First-principles data

We ran r2SCAN on PBEsol geometries on randomly located nitrogen interstitial defects (N_i) in elemental tantalum (Im-3m) (12.0 defects per 100 lattice sites) and found that its DOS at E_F is 0.81 states/(eV atom).